{"formula": "trigonal CSi2", "sg": "P3m1", "xc": "CHGNet 0.3.0 (machine-learned potential)", "atomic volume [Å^3/atom]": 13}
{"formula": "orthorhombic Mg3CO", "sg": "Cmme", "xc": "LDA", "atomic volume [Å^3/atom]": 14}
{"formula": "trigonal GaAlSeS", "sg": "P3m1", "case": "-1.2% equibiaxial strain in (0001)", "xc": "MACE-MPA-0+D3(BJ) (machine-learned potential)", "atomic volume [Å^3/atom]": 23}
{"formula": "tetragonal TaSbO5", "sg": "I4mm", "xc": "LDA+U", "atomic volume [Å^3/atom]": 18}
{"formula": "orthorhombic TiVGe2", "sg": "Pmmm", "case": "under 3 GPa pressure", "xc": "PET-OMat-S (machine-learned potential)", "atomic volume [Å^3/atom]": 15}
{"formula": "rhombohedral Pb3LaTa3O12", "sg": "R3m", "xc": "PBEsol", "atomic volume [Å^3/atom]": 13}
{"formula": "monoclinic In4Ga2P3As3", "sg": "Cm", "xc": "PET-OMAD-S (machine-learned potential)", "atomic volume [Å^3/atom]": 25}
{"formula": "trigonal GaAlN2", "sg": "P3m1", "xc": "PBEsol", "atomic volume [Å^3/atom]": 11}
{"formula": "orthorhombic Sr3ZrHfTiO9", "sg": "Amm2", "xc": "PET-OMAD-S (machine-learned potential)", "atomic volume [Å^3/atom]": 13}
{"formula": "trigonal In2GaP3", "sg": "P3m1", "case": "+1.5% equibiaxial strain in (0001)", "xc": "PET-OMat-S (machine-learned potential)", "atomic volume [Å^3/atom]": 25}
{"formula": "trigonal InGaAlN3", "sg": "P3m1", "case": "-1.5% equibiaxial strain in (0001)", "xc": "MACE-MPA-0 (machine-learned potential)", "atomic volume [Å^3/atom]": 12}
{"formula": "B20 cobalt monogermanide", "sg": "P2_13", "case": "under 20 GPa pressure", "xc": "RPBE", "atomic volume [Å^3/atom]": 12}